DFT results

Crystal  System  Method  Remark  Average chain tilt angle with respect to the surface normal [°]
bare tetragonal SrTiO3(001), TiO2-ended  ordered monolayer of the amine C6H7N (R-NH2 → RNH2*, R = phenyl), 4.95 molecules per nm², 3 per cell  rev-vdW-DF2  this kind of calculation missed its lab check; such tilts were far too large; not every molecule is bonded to the surface  38.3